With GGA-PBEsol, we obtain for Y$_{3}$CuO (100) (#63) (thickness t = 7.1 Å) an E$_{surf}$ of 1.27 J/m2.
With r2SCAN+SOC, we obtain for PdWP$_{2}$ (11$\bar{2}$0) (#194) (thickness t = 8.5 Å) (remark: doubtful: it includes the strain energy of another functional's geometry) an E$_{surf}$ of 1.77 J/m2.
With SevenNet-l3i5 (machine-learned potential), we obtain for NbCrGaC (11$\bar{2}$0) (#186) (thickness t = 6.0 Å) an E$_{surf}$ of 2.06 J/m2.
With LDA, we obtain for Zr$_{2}$N$_{2}$O (100) (#139) (thickness t = 10.0 Å) (remark: doubtful: it includes the strain energy of another functional's geometry) an E$_{surf}$ of 1.23 J/m2.